Computed values

| compound | symmetry | system | functional | remark | energy of defect formation with the Fermi level at the gap centre [eV] |
|---|---|---|---|---|---|
| BaLa2O4 | Fd-3m | antisite Ba on the La sublattice (BaLa), in the growth limit that most favours this defect | r²SCAN with HSE06 band edges | further charges may be stable | -0.23 |
| Ba2Si3O8 | P2_1/c | vanadium incorporated on the Si sublattice, Wyckoff site 4e at 0.15, 0.18, 0.39, growth conditions giving the lowest defect formation energy | r²SCAN with HSE06 band edges | - | 0.67 |